Calculated properties

Task: estimate the B3PW91 result for K2Te in Fm-3m.
Answer: calculated electronic band gap 3.61 eV

Q: What does WC give for Mg3ZnO4 in Pm-3m (+1.5% shear strain between [001] and [110])?
A: The calculated electronic band gap is 2.24 eV.

Task: estimate the GW (G0W0@PBE) result for ordered Hf0.75Zr0.25O2 in No. 123.
Answer: calculated electronic band gap 4.96 eV

Task: estimate the PBEsol result for Ba3SrNb2O9 in No. 164 (uniaxial strain ε = +1% along [0001]).
Answer: calculated electronic band gap 3.05 eV

Task: estimate the PBE result for HfTiO4 in P21212.
Answer: calculated electronic band gap 2.61 eV
In experiments on HfTiO4 (orthorhombic, Pbcn), the optical gap is 3.42 eV (film, annealed, indirect allowed transition, XPS Hf:Ti 0.38:0.62, optical absorption).

Q: What does HSE06@PBE give for rock-salt CsCl?
A: The calculated electronic band gap is 6.29 eV.
In experiments on CsCl (Pm-3m), the band gap is 8.2 eV.

Q: What does PBEsol+D3 give for In2GaAlSb4 in No. 25 ((001) plane strained biaxially by +2%) (remark: doubtful: so small a gap may close between the k-points)?
A: The calculated electronic band gap is 0.08 eV.

Task: estimate the GW (G0W0@PBE) result for BN in F-43m.
Answer: calculated electronic band gap 6.05 eV
As measured, it has a band gap of 6.4 eV (zincblende, 300 K, indirect).

Q: What does GW (G0W0@PBE) give for WO3 in No. 129 ((001) plane strained biaxially by -3%)?
A: The calculated electronic band gap is 1.25 eV.
Measurements on WO3 (P21/c) find a band gap of 2.8 eV (n-type).

Q: What does GW (G0W0@PBEsol) give for hexagonal Na3Sb in No. 194 (uniaxial strain ε = +3% along [1-100])?
A: The calculated electronic band gap is 0.92 eV.
Measurements on Na3Sb (hexagonal, Na3As type, P63/mmc) find a band gap of 1.1 eV (n-type).

Task: estimate the GW (G0W0@PBE) result for TaO2Cl in P4/mmm.
Answer: calculated electronic band gap 2.20 eV

Task: estimate the r2SCAN result for Al3PAs2 in Imm2 (-1% uniaxial strain along [010]).
Answer: calculated electronic band gap 1.75 eV

Task: estimate the RPBE result for ordered KI0.5Br0.5 in No. 123.
Answer: calculated electronic band gap 4.12 eV

Q: What does HSE06@PBE give for CsRbSCl6 in No. 129?
A: The calculated electronic band gap is 3.03 eV.

Task: estimate the PBE result for a sheet of SnPtS4 (+2.4% biaxial strain in its plane).
Answer: calculated electronic band gap 1.34 eV

Q: What does PBEsol give for BaCaTi2O6 in Fm-3m (+1% biaxial strain in the (110) plane)?
A: The calculated electronic band gap is 1.77 eV.